Calculated properties

When gaseous La(OH)(OEt)2⁻ (doublet, anion of: diethoxo(hydroxo)lanthanum) is calculated with ωB97X-D3(BJ), the central atom–ligand distance d(La–O) is 2.227 angstrom, the narrowest O–La–O angle is 107 ° and the widest O–La–O angle is 110 °.